Calculated properties

According to r2SCAN+rVV10, the etch step Cl2(g) → Cl (held as an anion, near the surface but with no covalent bond to it) + Cl (on a further Si and a further Si), with the surface's Si-Si parted (the first reaction of Cl2 near the Si-Si back bond of (*Si)2SiCl2; once the site has reacted with 1 HCl) on dimer-reconstructed Si(100)-(2×1) surface with each dimer atom capped by one H (periodic surface cell, 1.18 nm² in area) has a ΔZPE of activation from the adsorbed state of 0.00 eV, a ΔZPE‡ (separated reactants → TS) of 0.01 eV, a ZPE correction to the adsorption energy before reaction of 0.01 eV and a ZPVE correction to ΔE$_{rxn}$ (product relative to separated reactants) of 0.04 eV.
At the r2SCAN+rVV10 level, the reaction O-H* + O-GaEt2* → (O)2GaEt* + C2H6 (later ligand exchange; following O-H* + GaEt3 → O-GaEt2* + C2H6; the grafted Ga is bonded to one O and one OH of the surface) on amorphous SiO2 with 4.1 OH per nm² (1.45 nm² cell) (remark: one patch of a glass that a learned potential made) shows a change in activation barrier due to zero-point energy of -0.12 eV and a zero-point vibrational contribution to the energy of reaction to the separated products of -0.03 eV.
According to r2SCAN+rVV10, the etch step (*GeH)(*Si)2SiF + HF(g) + H2O(g) → (*GeH)(*Si)SiF2 + *SiH + H2O(g) (HF breaking the Si-Si back bond, with H2O as the proton's relay) on H-terminated Si$_{0.5}$Ge$_{0.5}$(100)-(2×1) with one H per dimer atom (reacting Si initially bonded to F (1.62 Å), Si (2.35 Å), Si (2.36 Å) and Ge (2.46 Å), breaking the 2.36 Å bond, cell area 1.22 nm²) (remark: one random arrangement of the alloy) has a ZPE correction to E$_{a}$ (adsorbed state → TS) of -0.05 eV, a zero-point correction to the barrier measured from the separated reactants of 0.11 eV, a vibrational zero-point term in the energy of co-adsorption of both unreacted molecules of 0.16 eV and a ZPE(separated products) − ZPE(separated reactants) of 0.03 eV.